Simulation summary

| Compound | Space group | Case | Functional | Strain energy [meV atom⁻¹] | σ (uniaxial, tension positive) [GPa] |
|---|---|---|---|---|---|
| gamma-lead tetragermanate | - | under uniaxial strain of +1.2% in the [100] direction | PET-MAD-S 1.6 (machine-learned potential) | 0.747 | 1.575 |
| PbCd4Se5 | Imm2 | -4.5% uniaxial strain along [001], other dimensions held | PET-MAD-S 1.6+D3(BJ) (machine-learned potential) | 8.930 | -2.100 |